Simulation summary

## clean TiN(100) surface, reaction Mo(CO)6 → Mo(CO)5* + CO* at a full inhibitor layer of butanoic acid (bound by nPrCOOH → C4H7O2* + ½ H2; 5.6 per nm²), supercell area 1.78 nm², p_gas = 10 Pa
transition-state theory on optB88-vdW//r2SCAN+rVV10 results
remark: not checked against measurements; from a constrained structure, not a true saddle; its electronic state is in doubt; with estimated vibrations
Arrhenius activation energy of the reaction from the adsorbed state (250 °C): 4.89 eV
log10 of the rate constant of the reaction from the adsorbed state in s⁻¹ (250 °C): -36.5
log10 of the reaction probability per collision (250 °C): -48.1

## model SiOCH: methylated a-SiO2, 2.8 Si-CH3 nm⁻², 1.4 OH nm⁻², reaction Mo(PhEt)2 → Mo(PhEt)* + PhEt (Mo(PhEt)2 = bis(ethylbenzene)molybdenum), supercell area 1.45 nm², p_gas = 10 Pa
transition-state theory on r2SCAN+rVV10 results
remark: this method missed its lab check on sticking probabilities; a higher saddle may lie on the way; a lower path may exist; an approximate top, which may be no true saddle; one patch of a glass that a learned potential made; the saddle covers only part of the step; the saddle may be that of another motion; the slab may have a lower form
Arrhenius activation energy of the reaction from the adsorbed state (250 °C): 2.36 eV
log10 of the reverse rate constant in s⁻¹ (250 °C): 12.2
log10 of the reaction probability per collision (250 °C): -21.0

## amorphous HfO2 slab terminated by 6.7 F per nm², reaction Ru(tmm)(CO)3 → Ru(tmm)(CO)2* + CO (Ru(tmm)(CO)3 = tricarbonyl(trimethylenemethane)ruthenium) at a full inhibitor layer of aniline (bound by aniline → aniline*; 3.3 per nm²), less one molecule per cell,, supercell area 1.19 nm², p_gas = 10 Pa
transition-state theory on ωB97M-V//r2SCAN+rVV10 results
remark: not checked against measurements; one patch of a glass that a learned potential made; the slab has a lower form; with estimated vibrations
Arrhenius activation energy of the reaction from the adsorbed state (250 °C): 1.75 eV
log10 of the rate constant of the reaction from the adsorbed state in s⁻¹ (250 °C): -4.1
log10 of the reverse rate constant in s⁻¹ (250 °C): 7.9
log10 of the reaction probability per collision (250 °C): -15.5

## bare Ru(0001), reaction CoCp2 → C10H9Co* + H* (by C-H scission; CoCp2 = bis(cyclopentadienyl)cobalt) at a full inhibitor layer of acetylacetone (enol) (bound by Hacac → C5H7O2* + ½ H2; 2.5 per nm²), 1.57 nm² cell, gas at 10 Pa
transition-state theory on optB88-vdW//r2SCAN+rVV10 results
remark: not checked against measurements; an unconfirmed saddle; the inhibitors move aside, over an unknown barrier; with estimated vibrations
Arrhenius activation energy of the reaction from the adsorbed state (250 °C): 0.90 eV
log10 of the rate constant of the reaction from the adsorbed state in s⁻¹ (250 °C): 3.1
log10 of the reverse rate constant in s⁻¹ (250 °C): 9.3
log10 of the reaction probability per collision (250 °C): -3.8

## clean W(110), reaction HfCl4 → HfCl3* + Cl* at a full inhibitor layer of (3-aminopropyl)triethoxysilane (bound by APTES → SiC7H18NO2* + C2H5O*; 1.3 per nm²), supercell area 1.48 nm², p_gas = 10 Pa
transition-state theory on optB88-vdW//r2SCAN+rVV10 results
remark: not checked against measurements; from a constrained structure, not a true saddle; the inhibitors move aside, over an unknown barrier; the reference layer relaxed to a lower form; the top may be a constrained point on the way into the layer; with estimated vibrations
Arrhenius activation energy of the reaction from the adsorbed state (250 °C): 0.71 eV
log10 of the rate constant of the reaction from the adsorbed state in s⁻¹ (250 °C): 4.8
log10 of the reverse rate constant in s⁻¹ (250 °C): 0.4
log10 of the forward rate per site in s⁻¹, ignoring the reverse reaction (250 °C): -2.5